{"compound": "wurtzite AlN with B on 8.33% of the cation sites", "system": "(0001) film at 0% biaxial strain, one quasi-random Al44B4N48 cell, single domain", "method": "r2SCAN+rVV10", "clamped-ion contribution to the piezoelectric constant e33 [C/m²]": -0.45, "e33 − e33^(0), with e33^(0) the clamped-ion term [C/m²]": 1.84, "clamped-ion elastic stiffness C33 [GPa]": 494}
{"compound": "Al,Si-codoped polar orthorhombic (Pca2_1) Hf0.5Zr0.5O2 with Al on 6.25% and Si on 3.12% of the cation sites and compensating vacancies on 1.56% of the O sites", "system": "stress-free, one Zr15Hf14Al2SiO63 SQS, monodomain, 1 = long axis, 3 = polarization direction with fluorite as the nonpolar reference", "method": "r2SCAN+rVV10", "remark": "the polar phase is strongly distorted", "clamped-ion contribution to the piezoelectric constant e33 [C/m²]": 0.48, "e33 − e33^(0), with e33^(0) the clamped-ion term [C/m²]": -2.12, "clamped-ion elastic stiffness C33 [GPa]": 457}
{"compound": "Li-P co-doped wurtzite GaN with 4.17% Li and 4.17% P on the cation sites", "system": "σ = 0, monodomain, single SQS configuration, Ga44Li2P2N48", "method": "r2SCAN+rVV10", "clamped-ion contribution to the piezoelectric constant e33 [C/m²]": -0.84, "e33 − e33^(0), with e33^(0) the clamped-ion term [C/m²]": 1.61, "clamped-ion elastic stiffness C33 [GPa]": 464}
{"compound": "wurtzite AlN with Li on 4.17% of the cation sites and Hf on 8.33% of the cation sites", "system": "stress-free, one quasi-random Al42Hf4Li2N48 cell, single domain", "method": "r2SCAN+rVV10", "clamped-ion contribution to the piezoelectric constant e33 [C/m²]": -0.47, "e33 − e33^(0), with e33^(0) the clamped-ion term [C/m²]": 2.30, "clamped-ion elastic stiffness C33 [GPa]": 439}
{"compound": "wurtzite GaN with Y on 16.7% of the cation sites", "system": "(0001) film at -3% biaxial strain, one quasi-random Ga40Y8N48 cell, single domain", "method": "r2SCAN+rVV10", "clamped-ion contribution to the piezoelectric constant e33 [C/m²]": -1.00, "e33 − e33^(0), with e33^(0) the clamped-ion term [C/m²]": 1.68, "clamped-ion elastic stiffness C33 [GPa]": 429}
{"compound": "Ga-Y co-doped wurtzite AlN with 12.5% Ga and 12.5% Y on the cation sites", "system": "σ = 0, monodomain, single SQS configuration, Al36Ga6Y6N48", "method": "r2SCAN+rVV10", "clamped-ion contribution to the piezoelectric constant e33 [C/m²]": -0.55, "e33 − e33^(0), with e33^(0) the clamped-ion term [C/m²]": 2.21, "clamped-ion elastic stiffness C33 [GPa]": 418}
{"compound": "AlN (wurtzite)", "system": "stress-free, single domain", "method": "r2SCAN+rVV10", "clamped-ion contribution to the piezoelectric constant e33 [C/m²]": -0.43, "e33 − e33^(0), with e33^(0) the clamped-ion term [C/m²]": 1.94, "clamped-ion elastic stiffness C33 [GPa]": 474}
{"compound": "polar orthorhombic (Pca21) Hf0.5Zr0.5O2 with Ca on 3.12% of the cation sites, compensating vacancies on 1.56% of the O sites and uncompensated vacancies on 3.12% of the O sites", "system": "stress-free, one quasi-random Zr16Hf15CaO61 cell, single domain, axis 1 the long one and 3 along the polarization as counted from fluorite", "method": "r2SCAN+rVV10", "clamped-ion contribution to the piezoelectric constant e33 [C/m²]": 0.59, "e33 − e33^(0), with e33^(0) the clamped-ion term [C/m²]": -1.81, "clamped-ion elastic stiffness C33 [GPa]": 424}